Computed values

ScMnAsO (P4/nmm), +0.5% biaxial strain in the (001) plane; HSE (remark: without LO-TO splitting); top zone-centre optical mode: 483 cm⁻¹
AuGaSn (#216); SevenNet-l3i5 (machine-learned potential) (remark: without LO-TO splitting); top zone-centre optical mode: 108 cm⁻¹
Mg$_3$Pt$_2$Sc$_3$ (#189); GGA-PBEsol (remark: without LO-TO splitting); top zone-centre optical mode: 289 cm⁻¹
CaPt3Si (I4mm); PET-OMat-S (machine-learned potential) (remark: without LO-TO splitting); top zone-centre optical mode: 448 cm⁻¹
AgNb$_2$ (#139); BEEF-vdW (remark: without LO-TO splitting); top zone-centre optical mode: 220 cm⁻¹
AgCNO (#63); MACE-MPA-0+D3(BJ) (machine-learned potential) (remark: without LO-TO splitting); top zone-centre optical mode: 2036 cm⁻¹
B$_3$CV$_6$ (#38); MACE-MPA-0 (machine-learned potential) (remark: without LO-TO splitting); top zone-centre optical mode: 652 cm⁻¹
Cu$_2$In$_2$STe$_3$ (#5); MACE-MPA-0 (machine-learned potential) (remark: without LO-TO splitting); top zone-centre optical mode: 260 cm⁻¹
MnPt$_5$ (#65); PET-OMat-S (machine-learned potential) (remark: without LO-TO splitting); top zone-centre optical mode: 199 cm⁻¹
SiBr3 (R-3), at 1 GPa; HSE06+D3 (remark: without LO-TO splitting); top zone-centre optical mode: 565 cm⁻¹
Cu$_3$K$_3$P$_2$ (#166); r²SCAN (remark: without LO-TO splitting); top zone-centre optical mode: 371 cm⁻¹
CoNiSc$_2$Zn$_2$Zr$_2$ (#107); PET-OMat-S (machine-learned potential) (remark: without LO-TO splitting); top zone-centre optical mode: 242 cm⁻¹
As$_2$YZr (#166); PET-OMAD-S (machine-learned potential) (remark: without LO-TO splitting); top zone-centre optical mode: 234 cm⁻¹
B19 AuTi; EAM (force field) (remark: without LO-TO splitting); top zone-centre optical mode: 217 cm⁻¹
In$_2$PdY$_3$ (#164); GGA-PBEsol (remark: without LO-TO splitting); top zone-centre optical mode: 178 cm⁻¹
L12 Pt$_3$Sn, +1% isotropic strain within the (111) plane; HISS+SOC (remark: without LO-TO splitting); top zone-centre optical mode: 178 cm⁻¹